Calculated properties

Formula & Case & Theory & Remark & Initial-state N 1s BE with the defect minus that without it, for one atom 0.0 Å from the defect center [eV] & Initial-state Si 2p BE with the defect minus that without it, for one atom 1.7 Å from the defect center [eV] & Initial-state Si 2p BE with the defect minus that without it, for one atom 1.8 Å from the defect center [eV] & Defect-induced initial-state N 1s binding-energy shift for one atom 2.6 Å from the defect center (lower-valued of 2 site types at that distance) [eV] & Defect-induced ΔEB(N 1s) (initial state, one atom 2.6 Å from the defect center, higher of 2 distinct values there) [eV] & Initial-state ΔBE(N 1s) due to the defect (avg. of 2 atoms, 2.7 Å from defect center) [eV] \\
\hline
Si3N4 on the polar faces of Al0.25Ga0.75N & N dangling bond (backed by two Si) (charge 0; spin moment 1 μB; 3.4 Å into the amorphous Si3N4 from the interface at the N face (000-1) of Al0.25Ga0.75N; nearest its centre are N at 0.0 Å, Si at 1.7 Å and Si at 1.8 Å) in a stack & PBEsol on HSE06 geometries & atoms' shifts narrowly missed their lab check; one small model of the interface & 0.21 & -0.15 & -0.15 & -0.06 & 0.36 & 0.09 \\